First-principles data

## CCHCHCHCCC adsorbate on the Al/Co-terminated CoAl(110) facet
rev-vdW-DF2 results
shortest interfacial C–Co bond, adsorbate C to surface Co: 1.83 Å
shortest interfacial C–Al bond, adsorbate C to surface Al: 2.05 Å
longest C–C bond in the adsorbed species: 1.45 Å

## CH3CH2CH2C adsorbed on Co(0001)
rev-vdW-DF2 results
shortest interfacial C–Co bond, adsorbate C to surface Co: 1.87 Å
longest C–C bond in the adsorbed species: 1.54 Å